When Cd3Mg3S4Te2 (P3m1) is calculated with r²SCAN (remark: without LO-TO splitting), the highest Γ-point phonon frequency is 394 cm-1.